DFT results

PH3 adsorbed on GaN(0001), with OH on three in four of the top Ga atoms and H2O on the rest, coverage 0.95 per nm², intact by r²SCAN+rVV10 (remark: the slab has an unscreened polarization field; the surface is metastable, as it has a lower form) → shortest nonbonded P···H distance between adsorbate P and surface H 2.41 Å, maximum change in P–H bond length upon adsorption -0.006 Å